DFT results

Task: estimate the DFT-PBEsol result for FePdPtNi (No. 47) (on the lattice of FeCoPtNi).
Answer: avg. NN distance r_NN 2.548 angstrom and average Pd-site bond length (12 nearest neighbors) 2.570 angstrom

Q: What does DFT-PBE give for B2 PdIn (at 7.5 GPa)?
A: The V/N is 17.1 Å^3/atom.

Task: estimate the PBEsol+D3(BJ) result for GaInAsBi (R3m) (remark: without LO-TO splitting).
Answer: top zone-centre optical mode 250 cm⁻¹

Q: What does optB88-vdW give for Cd4SSeTe2 (Pm) (remark: doubtful: the gap is so narrow that the bands may be crossed or inverted)?
A: The calculated E_g is 0.06 eV.

Experimentally, unstrained Fe3Sn (D0_19, P63/mmc) has an ordered moment of 2.27 μB (for Fe, 77 K).
Q: What does DFT-PBEsol give for D019 Fe3Sn (No. 194) (+1% biaxial strain in the (0001) plane)?
A: The density of states within about 0.2 eV of the Fermi energy is 0.632 states/eV per atom, the DOS spin polarization near E_F is -0.27 % and the largest atomic spin magnetic moment is 2.326 μB.

Q: What does DFT-PBEsol give for a sheet of Bi4SeTe5 (+3.6% uniaxial strain in its plane, at right angles to a shortest lattice vector)?
A: The CBM depth below vacuum is 4.82 eV.

Q: What does revTPSS give for tetragonal SrTiO3 (I4/mcm)?
A: The relative energy vs. the P63/mmc polymorph is -48.03 meV atom⁻¹.

Task: estimate the DFT-PBEsol result for Pb3Si3N8 (No. 146) (remark: doubtful).
Answer: density ρ 7.580 g/cm³ and average Pb-site bond length (4 nearest neighbors) 2.109 angstrom